Calculated properties

Ga2IrO5 [P21/c] / r2SCAN meta-GGA / volume 10.0 Å³ per atom